First-principles data

V$_{3}$Ru$_{7}$ (Immm) / DFT (r2SCAN) / interband ε2 (0.5 eV) 111 / interband ε2 (0.75 eV) 72 / interband ε2 (1 eV) 85 / interband ε2 (1.25 eV) 73 / interband ε2 (1.5 eV) 61 / interband ε2 (2 eV) 55
BaPt$_{4}$Ge$_{12}$ (Im$\bar{3}$) / DFT (r2SCAN) / interband ε2 (0.5 eV) 129 / interband ε2 (0.75 eV) 79 / interband ε2 (1 eV) 58 / interband ε2 (1.25 eV) 28 / interband ε2 (1.5 eV) 14 / interband ε2 (2 eV) 12
Ca$_{5}$Ga$_{2}$Sn$_{5}$ (C2/m) / DFT (r2SCAN) / mean Bader charge (Ca) 1.35 e / mean Bader charge (Ga) -0.50 e / mean Bader charge (Sn) -1.15 e
allabogdanite (Fe2P) (Pnma) / DFT (r2SCAN) (remark: metallic, and in good metals electrons carry most of the heat) / bulk over shear modulus 2.01 / longitudinal sound speed 7.04 km/s / transverse sound speed 3.85 km/s / mean sound speed 4.29 km/s / Debye temperature 573 K / minimum lattice thermal conductivity 1.6 W/(m K)
BaLaCu$_{2}$Ge$_{2}$ (P$\bar{3}$m1) / DFT (r2SCAN) / width of hyperbolic range 0.07 eV / mean interband ε2 from 800 to 2500 nm 26
C$_{4}$H$_{10}$N$_{4}$Na$_{2}$O$_{7}$ (P$\bar{1}$) / hybrid DFT (HSE06) / computed band gap 4.35 eV
Ba6Ga2NF (Fm-3m) / r²SCAN+rVV10 / magnetisation 0.064 T / spin polarisation at Fermi level -49 %
K$_{2}$Mn$_{3}$Cl$_{8}$ (R$\bar{3}$m) / r²SCAN+U+rVV10 shifted to the HSE06 gap / refractive index at long wavelengths 1.68 / electronic permittivity 2.82 / refractive index at 589 nm 1.70 / birefringence at long wavelengths 0.013 / birefringence at 589 nm 0.014 / Abbe number 43
SrMnSi$_{2}$O$_{6}$ (C2/c) / r²SCAN+U shifted to the HSE06 gap / onset of direct absorption at 1 per μm 5.85 eV / computed onset above band gap 1.08 eV / onset of direct absorption at 10 per μm 7.48 eV / direct absorption at 589 nm 0.00 per μm / efficiency of an ideal solar cell 0.5 μm thick by direct absorption 0.0 %
K6InS4 (P63mc) / r²SCAN+rVV10 / electrons outside the atoms per formula unit 0.24
Hf$_{2}$CTe (P6$_{3}$/mmc) / DFT (r2SCAN) (remark: metallic, and in good metals electrons carry most of the heat) / bulk over shear modulus 1.44 / longitudinal sound speed 4.96 km/s / transverse sound speed 2.98 km/s / mean sound speed 3.29 km/s / Debye temperature 377 K / minimum lattice thermal conductivity 0.90 W/(m K)
Sc2Fe3Al9 (C2/c) / DFT (r2SCAN) / electrons per atom (filled shells, Sc 3d) 2.0 / band centre from the Fermi level (filled shells, Sc 3d) -1.85 eV / electrons per atom (filled shells, Fe 3d) 7.0 / band centre from the Fermi level (filled shells, Fe 3d) -1.88 eV / electrons per atom (filled shells, Al 3p) 2.3 / band centre from the Fermi level (filled shells, Al 3p) -3.52 eV
CaY$_{2}$Au$_{4}$Al (R$\bar{3}$m) / DFT (r2SCAN) / interband ε2 (3 eV) 7.5 / interband ε2 (5 eV) 5.4
La3FeCu (C2/m) / DFT (r2SCAN) / site moments (Fe) 2.55 μB
NiIrCu (Cmcm) / DFT (r2SCAN) / volume 12.2 Å³ per atom
Zr$_{6}$CoSb$_{2}$ (P$\bar{6}$2m) / DFT (r2SCAN) / unscreened plasma energy of free electrons 3.18 eV / least unscreened plasma energy over polarisations 1.82 eV / lowest plasmon 17.14 eV / sunlight absorbed by an opaque piece 45 % / daylight through a 10 nm film 24 % / width of hyperbolic range 0.00 eV